the gas-phase ligand exchange TiI4 + AlH3 → TiHI3 + AlH2I; ωB97X-D3(BJ); newly formed Ti–H bond distance in product 1 1.65 Å; Ti-H Mayer BO (bond formed, product 1) 0.97; partial atomic charge (Hirshfeld) on Ti in product 1 0.24 e; d(Al–I) of the new bond in the second product 2.45 Å; MBO of the newly formed Al–I bond in product 2 1.20; Hirshfeld charge on Al in the second product 0.46 e
gaseous TiHF, name: fluorohydridotitanium; ωB97X-D3(BJ); titanium–hydrogen distance 1.764 Å; titanium–fluorine distance 1.804 Å; angle F-Ti-H 128 deg
gaseous TiHCl2, name: dichlorohydridotitanium; ωB97X-D3(BJ); titanium–hydrogen distance 1.712 Å; Ti–Cl interatomic distance (central atom to ligand) 2.199 Å; Cl-Ti-Cl bond angle 128 deg; angle Cl-Ti-H 116 deg
gaseous TiH2F, name: fluorodihydridotitanium; ωB97X-D3(BJ); Ti–H interatomic distance (central atom to ligand) 1.734 Å; titanium–fluorine distance 1.771 Å; angle F-Ti-H 121 deg; H-Ti-H bond angle 117 deg
gaseous TiH3(SH)⁻, doublet, anion of: trihydrido(sulfanyl)titanium; ωB97X-D3(BJ); Ti–H interatomic distance (central atom to ligand) 1.791 Å; titanium–sulfur distance 2.390 Å; smallest H–Ti–H bond angle 105 deg; largest ∠H–Ti–H 114 deg; smallest hydrogen–titanium–sulfur angle 108 deg; maximum H-Ti-S angle 115 deg
metathesis reaction TiI₄ + AlH(CH₃)₂ → TiHI₃ + Al(CH₃)₂I in the gas phase; ωB97X-D3(BJ); newly formed Ti–H bond distance in product 1 1.65 Å; Ti-H Mayer BO (bond formed, product 1) 0.97; partial atomic charge (Hirshfeld) on Ti in product 1 0.24 e; d(Al–I) of the new bond in the second product 2.47 Å; MBO of the newly formed Al–I bond in product 2 1.13; Hirshfeld charge on Al in the second product 0.53 e